Calculated properties

DFT (PBEsol) run on Al2B3N5 (space group Cm, #8), aluminum-site zinc (site 1 of 2), site fraction 1/6 finished: lattice constant a = 9.103 Å, lattice constant b = 2.716 Å, lattice constant c = 6.924 Å, mean distance from the doped site to its 4 nearest neighbours = 1.936 Å, change in volume per atom = 0.222 %
MACE-MPA-0 (machine-learned potential) run on monoclinic HfO2 (space group P21/c, #14), (001) facet, 13.1 Å thin film finished: surface energy = 1.24 J/m²